compound & symmetry & system & functional & remark & result \\
\hline
AlGa7In2As10 & P1 & point defect H_i & r²SCAN+rVV10, against HSE06's band edges & - & defect's deepest level, from the nearer band edge 0.57 eV; defect's donor level, below the conduction-band bottom 0.74 eV; defect's acceptor level, above the valence-band top 0.57 eV \\
Be2Cu3B3Te8 & P222_1 & point defect H_i & r²SCAN+rVV10, against HSE06's band edges & - & defect's deepest level, from the nearer band edge 0.27 eV; defect's donor level, below the conduction-band bottom 1.60 eV; defect's acceptor level, above the valence-band top 0.27 eV; formation energy of interstitial H⁺ at the valence-band top 1.69 eV \\
Al2ZnCuGeSi2BN8 & P2 & point defect Fe_Al & r²SCAN, against HSE06's band edges & - & defect's deepest level, from the nearer band edge 1.39 eV; defect's acceptor level, above the valence-band top 2.24 eV \\
Y3Si6N11 & P4bm & point defect B_Si & r²SCAN, against HSE06's band edges & - & defect's deepest level, from the nearer band edge 0.77 eV; defect's acceptor level, above the valence-band top 0.77 eV \\
AlGaIn2P4 & I-4 & point defect Si_P & r²SCAN+rVV10, against HSE06's band edges & - & defect's deepest level, from the nearer band edge 0.17 eV; defect's donor level, below the conduction-band bottom 2.25 eV; defect's acceptor level, above the valence-band top 0.17 eV; defect's classical barrier to capture 7.66 eV; peak energy of the acceptor's emission 2.01 eV \\
Zr2Sm2O5SeS & C2/m & point defect N_O & r²SCAN, against HSE06's band edges & 4f levels left out & defect's deepest level, from the nearer band edge 0.35 eV; dopant acceptor level above the valence-band top 0.35 eV \\
AlGa7Sb8 & F-43m & point defect H_i & r²SCAN+rVV10, against HSE06's band edges & - & defect's deepest level, from the nearer band edge 0.32 eV; defect's donor level, below the conduction-band bottom 0.61 eV; defect's acceptor level, above the valence-band top 0.32 eV; formation energy of interstitial H⁺ at the valence-band top 1.70 eV \\
SnIn2ZnN4 & Pc & point defect O_N & a hydrogen-like model (on r²SCAN+rVV10's band mass) & a hydrogen-like estimate & defect's deepest level, from the nearer band edge 0.01 eV; dopant donor level below the conduction-band bottom 0.01 eV \\
CdZnSn2As4 & I-4 & interstitial H & a hydrogen-like model (on r²SCAN+rVV10's band mass) & a hydrogen-like estimate & defect's deepest level, from the nearer band edge 0.00 eV; defect's donor level, below the conduction-band bottom 0.00 eV \\
Sn3Ca4Te7 & R-3m & point defect H_i & r²SCAN+rVV10, against HSE06's band edges & - & defect's deepest level, from the nearer band edge 0.17 eV; defect's donor level, below the conduction-band bottom 0.72 eV; defect's acceptor level, above the valence-band top 0.17 eV; formation energy of interstitial H⁺ at the valence-band top 1.70 eV \\
ZnCd2Te3 & Cc & point defect Na_Cd & a hydrogen-like model (on r²SCAN+rVV10's band mass) & a hydrogen-like estimate & defect's deepest level, from the nearer band edge 0.05 eV; defect's acceptor level, above the valence-band top 0.05 eV \\
HfS3 & P2_1/m & point defect P_S & r²SCAN+rVV10, against HSE06's band edges & - & defect's deepest level, from the nearer band edge 0.96 eV; defect's donor level, below the conduction-band bottom 0.96 eV; defect's acceptor level, above the valence-band top 1.25 eV; defect's classical barrier to capture 0.87 eV; peak energy of the acceptor's emission 0.98 eV \\
WN18 & P-3 & point defect C_N & r²SCAN+rVV10, against HSE06's band edges & - & defect's deepest level, from the nearer band edge 1.27 eV; defect's donor level, below the conduction-band bottom 1.47 eV; defect's acceptor level, above the valence-band top 1.45 eV; defect's classical barrier to capture 0.38 eV; peak energy of the acceptor's emission 0.90 eV \\
SnBa2Se3F2 & Pnma & point defect K_Ba & r²SCAN+rVV10, against HSE06's band edges & - & defect's deepest level, from the nearer band edge 0.55 eV; dopant acceptor level above the valence-band top 0.55 eV \\
Y2Zr5O13 & R3 & O vacancy & r²SCAN, against HSE06's band edges & - & defect's deepest level, from the nearer band edge 1.22 eV \\
spinel Si3N4 & - & point defect B_Si & r²SCAN, against HSE06's band edges & - & defect's deepest level, from the nearer band edge 1.67 eV; height of B's acceptor level above the valence-band top 1.67 eV \\
Zn17Rb12GeS24 & C2 & point defect Li_Zn & r²SCAN, against HSE06's band edges & - & defect's deepest level, from the nearer band edge 1.11 eV; defect's acceptor level, above the valence-band top 1.11 eV \\
Be2Zn2CdS5 & P2_1 & point defect P_S & r²SCAN+rVV10, against HSE06's band edges & - & defect's deepest level, from the nearer band edge 1.18 eV; defect's acceptor level, above the valence-band top 1.18 eV; defect's classical barrier to capture 4.06 eV; peak energy of the acceptor's emission 2.43 eV \\
BC18O2F15 & P-1 & N on O's site & r²SCAN+rVV10, against HSE06's band edges & - & defect's deepest level, from the nearer band edge 2.31 eV; defect's donor level, below the conduction-band bottom 4.79 eV; defect's acceptor level, above the valence-band top 2.50 eV; defect's classical barrier to capture 2.67 eV; peak energy of the acceptor's emission 2.09 eV \\
wurtzite CdTe & P6_3mc & point defect Sb_Te & r²SCAN, against HSE06's band edges & - & defect's deepest level, from the nearer band edge 0.50 eV; dopant acceptor level above the valence-band top 0.50 eV \\
In7AsP6 & R3 & point defect H_i & r²SCAN+rVV10, against HSE06's band edges & - & defect's deepest level, from the nearer band edge 0.13 eV; defect's donor level, below the conduction-band bottom 0.13 eV; defect's acceptor level, above the valence-band top 1.13 eV; formation energy of interstitial H⁺ at the valence-band top 0.92 eV \\
MoO3-II & - & point defect Co_i & r²SCAN+rVV10, against HSE06's band edges & - & defect's deepest level, from the nearer band edge 1.47 eV; defect's donor level, below the conduction-band bottom 0.43 eV; defect's acceptor level, above the valence-band top 2.85 eV \\
KTl3(SeO3)2 & C2/m & N on O's site & r²SCAN, against HSE06's band edges & - & defect's deepest level, from the nearer band edge 1.40 eV; defect's acceptor level, above the valence-band top 1.40 eV; defect's classical barrier to capture 0.76 eV; peak energy of the acceptor's emission 1.51 eV \\
B3 BeTe & - & point defect H_i & r²SCAN+rVV10, against HSE06's band edges & - & defect's deepest level, from the nearer band edge 0.86 eV; defect's donor level, below the conduction-band bottom 1.81 eV; defect's acceptor level, above the valence-band top 0.86 eV; formation energy of interstitial H⁺ at the valence-band top 1.56 eV \\
beta′-As2Te3 & - & point defect H_i & r²SCAN+rVV10, against HSE06's band edges & - & defect's deepest level, from the nearer band edge 0.29 eV; defect's donor level, below the conduction-band bottom 0.33 eV; defect's acceptor level, above the valence-band top 0.29 eV; formation energy of interstitial H⁺ at the valence-band top 1.11 eV \\
GaC5NH5I3 & P-1 & Zn on Ga's site & r²SCAN+rVV10, against HSE06's band edges & - & defect's deepest level, from the nearer band edge 1.23 eV; defect's donor level, below the conduction-band bottom 3.65 eV; defect's acceptor level, above the valence-band top 1.23 eV; defect's classical barrier to capture 0.99 eV; peak energy of the acceptor's emission 1.81 eV \\
Al7GaAg4Na4O16 & P3m1 & point defect Be_Al & r²SCAN, against HSE06's band edges & - & defect's deepest level, from the nearer band edge 0.67 eV; defect's acceptor level, above the valence-band top 0.67 eV \\
AlSi29C29N & P31m & point defect V_C & r²SCAN, against HSE06's band edges & - & defect's deepest level, from the nearer band edge 1.28 eV \\
CsSbSe2 & C2/c & point defect Sn_Sb & r²SCAN, against HSE06's band edges & - & defect's deepest level, from the nearer band edge 1.13 eV; defect's acceptor level, above the valence-band top 1.18 eV \\
ZnGaPS & R3m & Cu on Zn's site & r²SCAN, against HSE06's band edges & - & defect's deepest level, from the nearer band edge 0.69 eV; height of Cu's acceptor level above the valence-band top 0.69 eV \\
Mg3AsN & R-3c & point defect V_N & r²SCAN, against HSE06's band edges & - & defect's deepest level, from the nearer band edge 0.31 eV \\
AsTeS2 & P1 & point defect H_i & r²SCAN+rVV10, against HSE06's band edges & - & defect's deepest level, from the nearer band edge 0.70 eV; defect's donor level, below the conduction-band bottom 0.81 eV; defect's acceptor level, above the valence-band top 0.70 eV; formation energy of interstitial H⁺ at the valence-band top 0.59 eV \\